interstitial hydrogen near the interface between Si2N2O and Si(001), distance to interface 1 = 0.8 Å, in a-Si2N2O, CN(Si) = 1 at q = +1, CN(Si) = 1 at q = -1 / HISS (remark: one site in one model; shallow levels aren't counted; includes a wider rearrangement of the stack) / stable charge with the Fermi level at the VBM of Si 1 e / stable charge with the Fermi level at the CBM of Si -1 e
P on Si's site near the interface of SiO2 on Si(001) (model 3), 0.3 Å into the Si from interface 1 / HSE (remark: one site in one model; shallow levels aren't counted) / stable charge with the Fermi level at the VBM of Si 1 e / stable charge with the Fermi level at the CBM of Si 0.00 e
an O vacancy with added F near the interface of Si4O5N2 on Si(001), 0.6 Å into the amorphous Si4O5N2 from interface 1 / HSE (remark: one site in one model; shallow levels aren't counted) / stable charge with the Fermi level at the VBM of Si 1 e / stable charge with the Fermi level at the CBM of Si -1 e
interstitial H near the interfaces of ZrO2 on an interfacial SiO2 layer on Si(001), 1.6 Å into amorphous ZrO2 from interface 3 (the second SiO2/ZrO2 interface), bonded to 1 O at charge +1 and to 2 Zr at charge -1 / HISS (remark: one site in one model; shallow levels aren't counted; its depth differs with its charge) / stable charge with the Fermi level at the VBM of Si 1 e / stable charge with the Fermi level at the CBM of Si -1 e
interstitial H near the interfaces of Hf0.5Zr0.5O2 on an interfacial SiO2 layer on Si(001), 0.6 Å deep in amorphous SiO2, measured from interface 2, its first interface with Hf0.5Zr0.5O2, bonded to 1 O when charged +1, to 1 Hf when charged -1 / r²SCAN (remark: one site in one model; shallow levels aren't counted; its depth differs with its charge) / stable charge with the Fermi level at the VBM of Si 1 e / stable charge with the Fermi level at the CBM of Si -1 e
Si monovacancy near the interface between Si3N4 and Si(001), depth 3.8 Å in Si (interface 1), site coordinated by 4 Si / r²SCAN (remark: one site in one model; shallow levels aren't counted; the defect moves or rebonds away from this site; includes a wider rearrangement of the stack; the carrier is trapped on other atoms nearby; its rebonding leaves an atom further out short of a bond) / stable charge with the Fermi level at the VBM of Si 0.00 e / stable charge with the Fermi level at the CBM of Si -2 e